[B3LYP-D4/C-PCM] first intermediate in the aqueous oxidation of the Si-Si bond of Si(OH)3-Si(SiH3)(GeH3)2 (a cluster model of SiGe) by peracetic acid, 3 further explicit waters, etchant at 1 mol/L, multistep oxidation; at this point: adduct: length of the Si–Si bond to the leaving group = 2.374 Å